formula & symmetry & method & formation energy per atom [eV per atom] \\
\hline
La-Rh compound La$_{4}$Rh$_{3}$ & I-43d, No. 220 & DFT-r2SCAN & -0.74 \\
HfSiS & P4/nmm & DFT-PBEsol & -1.25 \\
LaPd2Si2 & I4/mmm & DFT-r2SCAN & -0.96 \\
Co-Pt-Be compound CoPtBe$_{2}$ & Fm-3m, No. 225 & DFT-PBEsol & -0.61 \\
Cl4 Nb1 O1 Zn1 & Cm, No. 8 & r2SCAN+D4 & -1.80 \\
lanthanum nickel arsenide LaNiAs & P6$_{3}$/mmc, No. 194 & DFT-PBEsol & -1.08 \\
B2 Ca2 N2 Pd1 & Immm, No. 71 & DFT-r2SCAN & -0.89 \\
hafnium titanium hydride HfTiH$_{3}$ & C2/m, No. 12 & DFT-r2SCAN & -0.50 \\
sodium titanium selenide Na$_{4}$TiSe$_{4}$ & Pnma, No. 62 & r2SCAN+rVV10 & -1.32 \\
yttrium aluminum germanide Y$_{2}$AlGe$_{2}$ & P4/mbm, No. 127 & DFT-r2SCAN & -0.80 \\
O11 S2 V2 & P2$_{1}$/c, No. 14 & DFT-r2SCAN & -1.86 \\
Cs3Ag3Sb2 & R-3m & r2SCAN+rVV10 & -0.42 \\
rubidium tin fluoride RbSn$_{2}$F$_{5}$ & Fmm2, No. 42 & r2SCAN+rVV10 & -2.62 \\
K2TeOF4 & Cmcm & DFT-r2SCAN & -2.44 \\
actinium tantalum oxide AcTaO$_{4}$ & I4$_{1}$/a, No. 88 & DFT-r2SCAN & -3.51 \\
potassium tungsten oxide KW$_{2}$O$_{6}$ & Fm-3m, No. 225 & DFT-PBEsol & -2.25 \\